Computed values

| crystal | space group | system | functional | remark | lowest optical-branch frequency at the BZ center (negative for an imaginary mode) [1/cm] |
|---|---|---|---|---|---|
| In3 La1 | Pm3̄m | in the unit cell of LuIn₃ | GGA-PBEsol | - | 97.61 |
| hexagonal diamond tin | - | -1% (112̄0) biaxial strain | GGA-PBEsol | - | 25.68 |
| Hg1 Se1 Te1 Zn1 | R3m | ε_[112̄0] = -1%, uniaxial | GGA-PBE | - | 29.54 |
| N2 Nb1 V1 | P3m1 | - | MACE-MPA-0 (machine-learned potential) | doubtful: it relaxed to a cell whose proportions differ from the given one's by over 8% | 107.7 |
| Cr1 N2 Zr1 | P6̄m2 | - | SevenNet-0 (machine-learned potential) | not the ground state | 152.1 |
| Ge2 Hf1 O6 Zr1 | P4/mmm | - | SevenNet-0 (machine-learned potential) | - | -292.5 |
| barium hexaboride (BaB₆) | Pm3̄m | - | GGA-PBEsol | - | 186.5 |
| lanthanum monosilicide (LaSi) | Cmcm | - | PET-OMat-S (machine-learned potential) | - | 99.27 |